r²SCAN run on HfO2 with an AgSn overlayer (remark: a learned potential made the glass; this method failed a lab check: effective work function on HfO₂) finished: effective workfunction Φ_eff = 4.23 eV